Simulation summary

At the transition-state theory on ωB97M-V//r2SCAN+rVV10 level, the reaction SiMe3Cl → SiC3H9* + Cl* (SiMe3Cl = chlorotrimethylsilane) on amorphous Al$_2$O$_3$ with 7.2×10¹⁴ OH/cm² (1.11 nm² cell, gas at 10 Pa) (remark: r2SCAN+rVV10 missed its lab check on sticking probabilities; one patch of a glass that a learned potential made; the slab has a lower form; with estimated vibrations) shows a log10 of the first-order rate constant for reaction of the adsorbed species, in s⁻¹, at 250 °C of 3.3.

At the r2SCAN+rVV10 level, the reaction Hf-O + H2O → Hf-OH + H-O of one molecule with one Hf-O bond in Hf$_2$Si$_2$O$_5$N$_2$ with an amorphous structure (at one 2.11 Å bond picked as typical, with the attacked Hf bonded to 4 O and 2 N, and the leaving O to 1 Si and 2 Hf at angles of 97° and 100° to the bond) (remark: barely checked against measurements; a learned potential made the glass; other bonds change too; probably about 0.2 eV too low, to judge by coupled cluster on molecules; the search is unsure in glasses with a metal; includes the molecule's move from another atom, where it may react more easily; the attacked bond doesn't fully break; a higher saddle may lie on the way) shows an activation energy E$_a$ from the lowest-energy pre-reaction state at the bond of 1.77 eV.

According to r2SCAN ΔSCF on r2SCAN+rVV10 geometries, an F atom (in F4Mo; bonded to Mo, and to Ti of the surface; one of 2 alike) of reacted MoF6 (split into F4Mo (on Si and Ti) and 2 × F (on Ti)) on pristine (001) facet of C54-type TiSi$_2$ (coverage 0.64 per nm²) (remark: its lab check passed, but had no case like this; the thin slab distorts; the surface is metastable, as it has a lower form; other products may be lower) has a F 1s binding energy (referenced to the Fermi level, calibrated to one measured line) of 684.86 eV.

According to ωB97M-V//ωB97X-D3(BJ), F atom loss from gaseous TaF$_4$(OH) to form TaF$_3$(OH) (remark: not checked against measurements) has a dissociation energy at 0 K of 6.00 eV.